First-principles data

Crystal & Case & Theory & Remark & Total electron ionization cross section at 200 eV [Å²] & Total electron ionization cross section at 500 eV [Å²] & Total electron ionization cross section at 1000 eV [Å²] \\
\hline
gaseous BF3(thf) & name: trifluoro(tetrahydrofuran)boron & binary-encounter-Bethe (BEB) theory on G0W0 levels//ωB97X-D3(BJ) & not checked against measurements & 14.0 & 8.79 & 5.48 \\
gaseous C3F8 & name: octafluoropropane & binary-encounter-Bethe (BEB) theory on G0W0 levels//ωB97X-D3(BJ) & not checked against measurements & 12.3 & 8.35 & 5.37 \\
gaseous TiF2(OH)2 & name: difluorodihydroxotitanium & binary-encounter-Bethe (BEB) theory on G0W0 levels//ωB97X-D3(BJ) & not checked against measurements & 8.62 & 5.58 & 3.52 \\
gaseous PtF5 & name: platinum pentafluoride & binary-encounter-Bethe (BEB) theory on G0W0 levels//ωB97X-D3(BJ) & not checked against measurements & 10.0 & 6.69 & 4.27 \\
gaseous GeH3F & name: fluorogermane & binary-encounter-Bethe (BEB) theory on G0W0 levels//ωB97X-D3(BJ) & not checked against measurements & 4.30 & 2.60 & 1.59 \\
gaseous C2F5COF & name: pentafluoropropionyl fluoride & binary-encounter-Bethe (BEB) theory on G0W0 levels//ωB97X-D3(BJ) & not checked against measurements & 11.4 & 7.62 & 4.88 \\
gaseous CF3OCF3 & name: bis(trifluoromethyl) ether & binary-encounter-Bethe (BEB) theory on G0W0 levels//ωB97X-D3(BJ) & not checked against measurements & 10.2 & 6.87 & 4.42 \\
gaseous GeH2FCl & name: chlorofluorogermane & binary-encounter-Bethe (BEB) theory on G0W0 levels//ωB97X-D3(BJ) & not checked against measurements & 6.36 & 3.78 & 2.30 \\